V3N2 (No. 167), cell parameters taken from Nb3N2 by HISS+SOC → density of states within about 0.2 eV of the Fermi level 0.380 states/eV per atom